Simulation summary

BiHSe₂O₆ [Cc, No. 9] by DD-RSH-CAM with spin-orbit coupling -> calculated excess of the least direct gap over the band gap by DD-RSH-CAM 0.19 eV